Calculated properties

1. cubic LaAlO3 [Pm-3m]: the RPA on formation and cohesion (on r²SCAN's orbitals) ΔEf^RPA -3.63 eV atom⁻¹ [experiment: La2Al2O6 (R-3c): formation enthalpy = -3588 kJ/mol, or -3.7185 eV/atom (298 K)]